Computed values

Within PBEsol, the (010) surface of VCrAs2 (space group Pmc21, orthorhombic) (12.3 Å thick) is found to have an average DOS within approximately ±0.2 eV of the Fermi level of 0.721 states/eV per atom.
Within PBEsol, SbGa2P2As (space group Imm2) is found to have an average DOS within approximately ±0.2 eV of the Fermi level of 0.162 states/eV per atom.
Within PBEsol, the (10-10) surface of HfMnGe (space group P-62m, hexagonal) (17.0 Å thick) is found to have an average DOS within approximately ±0.2 eV of the Fermi level of 0.889 states/eV per atom, a spin polarization near the Fermi level of -33.89 % and a maximum atom-resolved spin moment of 2.753 Bohr magnetons.
Within revPBE, the (11-20) surface of L11 PtPd (space group R-3m) (6.9 Å film) is found to have an average DOS within approximately ±0.2 eV of the Fermi level of 1.757 states/eV per atom.
Within PBE, the (111) surface of copper (16.8 Å thick) is found to have an average DOS within approximately ±0.2 eV of the Fermi level of 0.319 states/eV per atom.
The (10-11) surface of GeSb2Te4 (space group R-3m) (11.0 Å film) was studied in PBEsol (remark: doubtful), where its average DOS within approximately ±0.2 eV of the Fermi level equals 0.247 states/eV per atom.
Within PBE+D3(BJ), Ga2AuBi3 (space group P6/mmm, hexagonal) is found to have an average DOS within approximately ±0.2 eV of the Fermi level of 0.465 states/eV per atom.
The (10-10) surface of NiAs-type VP (space group P63/mmc) (10.7 Å film) was studied in WC, where its average DOS within approximately ±0.2 eV of the Fermi level equals 0.877 states/eV per atom.
Within PBEsol, CsTaTe3 (space group P63/mmc, hexagonal) is found to have an average DOS within approximately ±0.2 eV of the Fermi level of 0.442 states/eV per atom.
A (001) film of tantalum carbide (thickness ≈ 11 Å, V substituted for the outermost Ta) was studied in r2SCAN, where its average DOS within approximately ±0.2 eV of the Fermi level equals 0.435 states/eV per atom.
Within PBEsol, the (010) surface of WRuP2 (space group Pmn21, orthorhombic) (5.8 Å thick) is found to have an average DOS within approximately ±0.2 eV of the Fermi level of 0.530 states/eV per atom.
Within PBE+D3(BJ), a sheet of HfTaSe4 (space group C2/m, monoclinic) (thickness of 4 layers) is found to have an average DOS within approximately ±0.2 eV of the Fermi level of 0.375 states/eV per atom.
NiW (space group P4/mmm, tetragonal) was studied in WC, where its average DOS within approximately ±0.2 eV of the Fermi level equals 0.912 states/eV per atom.
Within r2SCAN, PtPdSi2 (space group Pmc21, orthorhombic) is found to have an average DOS within approximately ±0.2 eV of the Fermi level of 0.226 states/eV per atom.
Within PBEsol, TiCo (space group Pm-3m) is found to have an average DOS within approximately ±0.2 eV of the Fermi level of 1.115 states/eV per atom, a mean carrier speed at the Fermi energy of 3.264 10⁵ m/s and a maximum atom-resolved spin moment of 0.673 Bohr magnetons.
NbW2S6 (space group Cm, monoclinic) was studied in LDA, where its average DOS within approximately ±0.2 eV of the Fermi level equals 0.333 states/eV per atom.
Within PBEsol, the (100) surface of RhO2 (space group P42/mnm) (8.9 Å film) is found to have an average DOS within approximately ±0.2 eV of the Fermi level of 0.865 states/eV per atom.
WRuO4 (space group Cmmm, orthorhombic) was studied in r2SCAN, where its average DOS within approximately ±0.2 eV of the Fermi level equals 0.393 states/eV per atom.
Within PW91, the (10-10) surface of hafnium nitride (space group P63/mmc, hexagonal) (5.4 Å thick) is found to have an average DOS within approximately ±0.2 eV of the Fermi level of 0.292 states/eV per atom.
Within PBEsol, the (110) surface of NiCu2Al (space group F-43m, cubic) (10.1 Å thick) is found to have an average DOS within approximately ±0.2 eV of the Fermi level of 0.474 states/eV per atom.
Within PW91, a (11-20) film of titanium monosulfide (thickness ≈ 11 Å, Se substituted for the outermost S) is found to have an average DOS within approximately ±0.2 eV of the Fermi level of 0.548 states/eV per atom, a spin polarization near the Fermi level of 15.36 % and a maximum atom-resolved spin moment of 0.776 Bohr magnetons.
Ti2MoAl (space group Fm-3m, cubic) was studied in PW91, where its average DOS within approximately ±0.2 eV of the Fermi level equals 0.706 states/eV per atom and its mean carrier speed at the Fermi energy equals 3.149 10⁵ m/s.
The (010) surface of TiTaSi4 (space group Amm2) (7.1 Å film) was studied in PBEsol, where its average DOS within approximately ±0.2 eV of the Fermi level equals 0.467 states/eV per atom.
The (110) surface of FePtNi2 (space group Pmmm, orthorhombic) (8.4 Å thick) was studied in LDA, where its average DOS within approximately ±0.2 eV of the Fermi level equals 1.204 states/eV per atom, its spin polarization near the Fermi level equals -54.75 % and its maximum atom-resolved spin moment equals 2.896 Bohr magnetons.